{"compound": "Sc5BiTe4", "space_group": "Immm", "method": "PET-MAD-S 1.6 (machine-learned potential)", "remark": "without LO-TO splitting", "highest-frequency Γ mode without LO–TO splitting [cm⁻¹]": 212}
{"compound": "monoclinic PbSn₄MgSe₆", "space_group": "P2/m", "method": "DFT (r2SCAN)", "average volume per atom [Å^3/atom]": 27}
{"compound": "FePtPdMn", "space_group": "I-4m2", "method": "DFT (LDA)", "remark": "not the ground state", "near-Fermi-level density of states (DOS, window half-width ≈ 0.2 eV) [states/eV per atom]": 1.089, "average band velocity magnitude at EF [10⁵ m/s]": 2.644, "spin polarization around the Fermi energy [%]": -28.42, "maximum site-projected spin moment [μB]": 3.349}
{"compound": "hexagonal hafnium(IV) sulfide (HfS₂)", "space_group": "P6₃/mmc", "system": "same cell size and shape as TiS₂", "method": "r2SCAN+D3(BJ)", "average nearest-neighbor distance [Å]": 2.495, "Hf-site bond length averaged over the 6 nearest neighbours [Å]": 2.495}